With ωB97X-D3(BJ), we obtain for gaseous SnF4(C2H4)⁻ (doublet, in loosely held pieces, anion of: (ethylene)tetrafluorotin) a Hirshfeld charge of the tin atom of 0.52 e, a minimum Hirshfeld atomic charge q(F) of -0.38 e, a highest Hirshfeld charge on any F atom of -0.35 e, an unpaired spin population on tin from Hirshfeld analysis of 0.57, a lowest Hirshfeld spin population (N<sub>α</sub> − N<sub>β</sub>) on one F atom of 0.02 and a highest Hirshfeld spin population among the fluorine atoms of 0.14.